Q: What does PBEsol give for LaCu₂Ga₃ [P6/mmm, hexagonal] (biaxial ε_∥ = +0.8%, (10-10) plane)?
A: The density of states within about 0.2 eV of the Fermi energy is 0.306 states/eV per atom, the strain energy is 1.160 meV/atom and the average in-plane stress (σ_xx + σ_yy)/2 (tensile > 0) is 1.399 GPa.

Q: What does LDA give for Co2IrZn [P4/mmm]?
A: The density of states within about 0.2 eV of the Fermi energy is 1.734 states/eV per atom, the average band velocity magnitude at E_F is 1.922 10⁵ m/s, the spin polarisation in the vicinity of the Fermi level is -62.69 % and the highest spin magnetic moment among all atomic sites is 1.619 μB.

Task: estimate the LDA result for Ta₂CrCo [Fm-3m, cubic] (lattice parameters set to Ta₂CrRu values).
Answer: density of states within about 0.2 eV of the Fermi energy 0.854 states/eV per atom, average band velocity magnitude at E_F 2.951 10⁵ m/s, spin polarisation in the vicinity of the Fermi level 29.36 % and highest spin magnetic moment among all atomic sites 0.836 μB

Q: What does HISS give for V4NiGa [Cmmm] (on the lattice of V4AuGa) (remark: doubtful: the cell isn't fully relaxed)?
A: The density of states within about 0.2 eV of the Fermi energy is 0.819 states/eV per atom.